First-principles data

r2SCAN+rVV10 predicts that CrTa4NbGe6 (P2/m) has a density of states N(E) averaged over approximately EF ± 0.4 eV of 0.537 states/eV per atom, a spin polarisation of the electronic states near the Fermi level of 7.27 % and a largest on-site spin moment of 3.158 Bohr magnetons.

LAK gives HfWSi2C4 (P3m1, No. 156) (ordered P3m1 structure with 10% unlike-atom pairs) a density of states N(E) averaged over approximately EF ± 0.4 eV of 0.243 states/eV per atom.

r2SCAN meta-GGA predicts that Hf3Ta2TiN6 (P3m1) has a density of states N(E) averaged over approximately EF ± 0.4 eV of 0.256 states/eV per atom.

r2SCAN meta-GGA predicts that Ta2MoCo9 (R3m, No. 160) has a density of states N(E) averaged over approximately EF ± 0.4 eV of 0.844 states/eV per atom.

HSE06+D3(BJ) predicts that CdGeTeO6 (P-31m, No. 162) (biaxially strained by -0.5% in the (0001) plane) has a density of states N(E) averaged over approximately EF ± 0.4 eV of 0.474 states/eV per atom.

r2SCAN meta-GGA gives BaTiRuO6 (P-31m, No. 162) (external pressure of 1.5 GPa) a density of states N(E) averaged over approximately EF ± 0.4 eV of 0.747 states/eV per atom.

r2SCAN meta-GGA gives Cr3GaC2 (P63/mmc, No. 194) (+1% [11-20] uniaxial strain) a density of states N(E) averaged over approximately EF ± 0.4 eV of 0.605 states/eV per atom, a spin polarisation of the electronic states near the Fermi level of 45.19 % and a largest on-site spin moment of 1.952 Bohr magnetons.

DFT (PBEsol) gives InCo5S8 (C2/m, No. 12) a density of states N(E) averaged over approximately EF ± 0.4 eV of 0.544 states/eV per atom.